Oxygen-site nitrogen in magnesium oxide (MgO) (charge +4, Cs symmetry, local vibrational mode: the 2nd highest of 4, an asymmetric O-N-O stretch) was studied in RPBE at r²SCAN's lattice (remark: its lab check passed, but had no case like this), where its harmonic wavenumber ν̃ equals 807 1/cm.

The band of the antisymmetric C-H stretch of CH3 bonded to Ga (4 modes per cell) at the reacting site after the step O-SiMe3* + GaMe3 → O-GaMe2* + SiMe4 (earlier: SiMe3(NMe2) binds at O-H and loses NMe2 as HNMe2) on α-cristobalite SiO2(101) with 4.9 single silanols per nm² (1.6 nm² cell) was studied in r²SCAN+rVV10 (remark: such values missed their lab check in r2SCAN+rVV10; the product may have lower forms), where its intensity-weighted ⟨ν̃_harm⟩ equals 3113 1/cm, its anharmonic frequency (Morse estimate) equals 2986 1/cm and its harmonic wavenumber ν̃ of the deuterated analogue (D instead of H) equals 2303 1/cm.